PBEsol run on Co₂FeRh (space group #119), (100) facet, 5.4 Å film finished: WF = 4.81 eV
HSE06 run on BIr (space group #62) finished: computed VBM–CBM gap = 0.00 eV
HSE06 run on As₄B₅Ga₃In₄P₈ (space group #5) finished: computed VBM–CBM gap = 0.97 eV
PBEsol+D3(BJ) run on As₂B₄PSb (space group #8), (010) facet, 3.4 Å film (remark: doubtful: it includes the strain energy of another functional's geometry) finished: surface energy per unit area = 1.49 J/m²
PBEsol run on La₃Li₂Sr (space group #123) finished: mean atomic volume = 32.1 Å³ per atom
r²SCAN+D3(BJ)-ATM run on Ga₃Ge₂RuSc₃ (space group #157), neutral interstitial Sc (Scᵢ), 54-atom cell, from the pure elements finished: defect formation energy = 2.92 eV
r²SCAN run on CoPt3Cu3 (space group R3m), (11-20) surface, 5.3 Å film finished: density of states N(E) averaged over approximately EF ± 0.2 eV = 0.888 states/eV per atom, degree of spin polarisation around EF = -12.68 %, largest on-site spin moment = 2.098 μB
r²SCAN+D3(BJ) run on ordered Mg₀.₂₅Zn₀.₇₅Se₀.₂₅Te₀.₇₅ (space group #8), (010) facet, 8.5 Å film (remark: doubtful: it includes the strain energy of another functional's geometry) finished: surface energy per unit area = 0.39 J/m²
r²SCAN run on Al₅Fe₄Ir (space group #123), (110) facet, 8.2 Å film finished: net magnetization = 0.99 μB per atom
MACE-MPA-0 (machine-learned potential) run on Co₃Ta (space group #139), W replacing Ta (W(Ta)), 1 in 8 finished: substitutional energy = 0.49 eV
r²SCAN run on ordered AlZrTe₀.₅Se₀.₅ (space group #99) finished: density of states N(E) averaged over approximately EF ± 0.4 eV = 0.640 states/eV per atom, energy of mixing ΔE_mix (reference states: AlZrTe and AlZrSe, both in space group P4/nmm) = 13.90 meV per atom
PBEsol run on La₇Sr (space group #71) finished: ΔHf = 0.06 eV per atom
r²SCAN run on MoNi₃ (space group #223) finished: length of lattice vector a = 4.547 Å
rSCAN run on Al₂Mg₃Se₆ (space group #146), neutral Al antisite on the Mg site (Al(Mg)), 33-atom cell finished: total spin magnetic moment of the cell = 1 μB, largest on-site spin moment = 0.172 μB
PBEsol+DMFT run on MgTi (space group P4/nmm), (101) surface, 8.2 Å film finished: maximum dynamically screened moment of a d shell in the paramagnetic state = 0.580 μB, maximum instantaneous local moment of a d shell = 1.825 μB, mass enhancement m*/m = 1.330
LDA run on La₂OSe₂ (space group #36), (100) facet, 6.2 Å film finished: ionization potential = 4.48 eV
PET-OMat-S (machine-learned potential) run on Cr4N (space group Fdd2) finished: Hill shear modulus = 39.91 GPa, modulus of elasticity (Hill average) = 113.7 GPa, ν_VRH = 0.424, polycrystalline longitudinal sound velocity = 6.550 km s⁻¹, polycrystalline transverse sound velocity = 2.380 km s⁻¹, Debye temperature derived from elastic moduli = 367.9 K
r²SCAN run on C₃HfTi₅ (space group #12), Mo replacing Hf (Mo(Hf)), 1 in 4 finished: substitutional energy = 0.17 eV
PBEsol run on AsHf₄Ir (space group #124) (remark: without LO-TO splitting) finished: highest Γ-point phonon frequency = 241 cm⁻¹
HSE06 run on W2Al5 (space group P4/mbm), neutral W vacancy, 42-atom cell finished: density of states N(E) averaged over approximately EF ± 0.4 eV = 0.327 states/eV per atom
r²SCAN run on Co3Zn (space group P-6m2) finished: ΔHf = 0.03 eV per atom
MS-B86bl run on Ba₃CaSr₃ (space group #176) finished: density of states N(E) averaged over approximately EF ± 0.4 eV = 1.524 states/eV per atom
PBEsol run on CdGeP₂ chalcopyrite, Se replacing Ge (Se(Ge)), 1 in 8 finished: substitutional energy = 2.26 eV
GAM run on Ag₇Au₃ (space group #2), Ni replacing Au (Ni(Au)) (next to 10 Ag and 2 Au), 1 in 9 finished: density of states N(E) averaged over approximately EF ± 0.4 eV = 0.296 states/eV per atom
HSE06+D3(BJ) run on ordered BiAsSe₂Te₀.₅S₀.₅ (space group #10) finished: computed VBM–CBM gap = 0.69 eV
PET-OMat-S (machine-learned potential) run on ordered ZnS₀.₃₇₅Te₀.₆₂₅ (space group #6), neutral Zn vacancy (V(Zn)) (site 5 of 8), 32-atom cell, from the pure elements finished: defect formation energy = 1.92 eV
PBEsol+DMFT run on HfMn₂O₈W (space group #65), N replacing O (N(O)) (next to 2 Mn and 1 W), 1 in 16 (remark: not the ground state) finished: maximum dynamically screened moment of a d shell in the paramagnetic state = 3.772 μB, maximum instantaneous local moment of a d shell = 3.876 μB
r²SCAN run on InSr₂Zn₇ (space group #115), neutral Zn vacancy (V(Zn)) (site 1 of 5), 30-atom cell finished: density of states N(E) averaged over approximately EF ± 0.4 eV = 0.461 states/eV per atom
r²SCAN+rVV10 run on C₂N₂PbS₂ (space group #15), neutral interstitial N (Nᵢ), 28-atom cell, from the pure elements finished: defect formation energy = 2.02 eV
LDA run on Hg5SSeTe3 (space group Cm), neutral S-on-Te antisite (site 2 of 3), 30-atom cell, from the pure elements (remark: doubtful: it includes the strain energy of another functional's geometry) finished: defect formation energy = 0.14 eV
HSE06 run on AlMnRuTi (space group #216) finished: computed VBM–CBM gap = 0.00 eV
r²SCAN+rVV10 run on CoPPd (space group #129) finished: density of states N(E) averaged over approximately EF ± 0.4 eV = 0.279 states/eV per atom